Task: estimate the DFT-r2SCAN result for lithium aluminum selenide (LiAlSe2) (space group Pna21, #33) (600 K).
Answer: κph 4.1 W/mK, lattice thermal conductivity κ_pure of isotopically pure material 4.2 W/mK, lattice thermal conductivity at a crystallite size of 100 nm 2.4 W/mK, lattice thermal diffusivity (D_lat) 2.4 mm²/s, volumetric specific heat at constant volume 1.72 MJ/(m³ K) and heat-capacity-weighted anharmonic linewidth (% of frequency) 4.4